Calculated properties

Within DFT (r2SCAN), the (10-10) surface of ScRuGe (P-62m) (11.9 Å film) is found to have a work function of 3.98 eV.